PBEsol+D3 run on tetragonal ordered Cd0.2Mg0.8S0.8Se0.2 in I-4m2, (110) in-plane biaxial strain of -3% finished: strain energy = 6.731 meV/atom, average of the two in-plane principal stresses (tension taken as positive) = -1.605 GPa
GGA-PBEsol run on orthorhombic MoPt2Ta in Pmmm finished: density of states N(E) averaged over approximately EF ± 0.2 eV = 0.759 states/eV per atom, ⟨vF⟩ = 3.777 10⁵ m/s, Voigt–Reuss–Hill shear modulus = 144.0 GPa, Young's modulus (Voigt–Reuss–Hill average) = 370.0 GPa, Drude plasma energy ħω_p averaged over directions = 5.172 eV, bulk resistivity × MFP, directional mean = 9.748 10⁻¹⁶ Ω m²
GGA-PBEsol run on rhombohedral ordered Cd0.25Zn0.75Se in R3m, (11-20) in-plane biaxial strain of -1.2% finished: lowest zone-centre optic mode frequency (negative when imaginary) = 31.47 cm^-1
rSCAN run on LiCaSeCl in R3m (remark: doubtful: it includes the strain energy of another functional's geometry) finished: formation energy = -1.92 eV atom⁻¹
r²SCAN run on hexagonal ordered Zr3Ga0.5Al0.5 in P-6m2 finished: formation energy = -0.32 eV atom⁻¹
GGA-PBEsol run on rhombohedral C3MoNbZr2 in R3m finished: formation energy = -0.56 eV atom⁻¹
SCAN+rVV10 run on cubic Cu4PdSc in F-43m finished: density of states N(E) averaged over approximately EF ± 0.4 eV = 0.517 states/eV per atom
HSE run on orthorhombic BaO2Zn in Cmcm finished: calculated energy gap = 3.85 eV
M06-SX run on cubic Cs2HgSe in Fm-3m finished: calculated energy gap = 2.49 eV
SevenNet-l3i5 (machine-learned potential) run on La3SnN in Pm-3m finished: Γ-point frequency of the computational cell's topmost phonon branch = 286.5 cm^-1
r²SCAN run on Sr2CaSnTe4 in P2/m (remark: without LO-TO splitting) finished: top zone-centre optical mode = 179 cm^-1
PET-OMat-S (machine-learned potential) run on BaSiN2 in I-42d, +0.8% biaxial strain in the (110) plane (remark: without LO-TO splitting) finished: top zone-centre optical mode = 929 cm^-1